r2SCAN predicts that CoIn2Sn (Cmcm) has a mean Bader basin volume (Co) of 14.9 Å³, a mean Bader basin volume (In) of 24.6 Å³ and a mean Bader basin volume (Sn) of 23.6 Å³.
r2SCAN predicts that Al5RuZr (No. 123) has a mean Bader basin volume (Zr) of 16.1 Å³, a mean Bader basin volume (Ru) of 36.9 Å³ and a mean Bader basin volume (Al) of 13.1 Å³.